Simulation summary

| crystal | space group | theory | energy of formation [eV/atom] |
|---|---|---|---|
| In5As3Sb2 | I-4m2 | DFT (r2SCAN) | -0.3 |
| tetragonal As1 Ga4 P1 Sb2 | P-42m | DFT (r2SCAN) | -0.3 |